Calculated properties

DFT (r2SCAN) run on CoPt9Al2 (P4/mmm, #123) finished: total magnetic moment per atom = 0.3 μB/atom
DFT (r2SCAN) run on Na2YCdF8 (Pmmm, #47) finished: total magnetic moment per atom = 0.1 μB/atom
r2SCAN+rVV10 run on La4SiAs2 (I-42d, #122) finished: total magnetic moment per atom = 0.0 μB/atom
DFT (r2SCAN) run on Sc8NiSn2 (C2/m) finished: total magnetic moment per atom = 0.2 μB/atom